First-principles data

Formula & Symmetry & Case & Functional & Remark & Result \\
\hline
monoclinic nickel thiophosphate (NiPS3) & C2/m, No. 12 & neutral S_Ni, 30-atom cell & r2SCAN+rVV10 & - & net spin moment of the cell 2.002 μB; largest spin moment on one atom 1.353 μB \\
trigonal lanthanum yttrium oxide LaY3O6 & P3m1, No. 156 & Zr_Y (site 1 of 3), 1 in 12 & r2SCAN+D3(BJ)-ATM & doubtful & net spin moment of the cell 1 μB \\
orthorhombic dilithium chromate (Li2CrO4) & Cmcm, No. 63 & vanadium atom occupying a Cr lattice site, 12.5% V & DFT-r2SCAN & - & net spin moment of the cell 1 μB; largest spin moment on one atom 0.235 μB \\
rhombohedral ordered Mg0.5Hg0.5S & R3m, No. 160 & P_S (next to 1 Hg and 3 Mg), 1 in 14 & B3LYP & doubtful & net spin moment of the cell 1 μB \\
shandite Co3Sn2S2 & - & Bi_Sn (6-fold site), 1 in 8 & DFT-PBE & - & net spin moment of the cell 5 μB; largest spin moment on one atom 0.488 μB \\
tetragonal Ga2S2Te & I41md, No. 109 & Hg_Ga, 1 in 12 & vdW-DF-C09 & doubtful & net spin moment of the cell 0.000 μB; largest spin moment on one atom 0.000 μB \\
trigonal ordered In0.75Ga0.25Se0.5S0.5 & P3m1, No. 156 & Ge_In (next to 1 Ga and 3 S), 8.33% Ge & PBE+D3(BJ) & doubtful: the moment doesn't fit the electron count, so bands are partly filled on this k-mesh & net spin moment of the cell 0.666 μB; largest spin moment on one atom 0.079 μB \\
monoclinic hafnium tungsten oxide HfWO5 & C2, No. 5 & neutral V_O (next to 2 W), 28-atom cell & DFT (LDA) & doubtful: the moment doesn't fit the electron count, so bands are partly filled on this k-mesh & net spin moment of the cell 1.278 μB; largest spin moment on one atom 0.493 μB \\
triclinic ordered InP0.5As0.25Sb0.25 & P1, No. 1 & Sn_Sb, 1 in 4 & DFT-HSE06 & doubtful & net spin moment of the cell 0.005 μB; largest spin moment on one atom 0.003 μB \\
cubic ordered BaZr0.5Ti0.5O3 & Fm-3m, No. 225 & Fe_Ti, 1 in 4 & DFT-PBEsol & doubtful: the moment doesn't fit the electron count, so bands are partly filled on this k-mesh & net spin moment of the cell 3.482 μB; largest spin moment on one atom 2.912 μB \\
CuPt-ordered Ga2PAs & R3m & neutral P vacancy, 28-atom cell & DFT-PBEsol & doubtful & net spin moment of the cell 1.033 μB \\
Cs2ClBr & P4/mmm & Te substituting for Br, under +1.2% of biaxial strain in the (001) plane, 1 in 8 & PBE+D3(BJ) & - & net spin moment of the cell 1 μB; largest spin moment on one atom 0.407 μB \\